DFT results

formula	space group	method	magnetic moment [μB/atom]
NH4FeS2	C2/m	r2SCAN+rVV10	0.00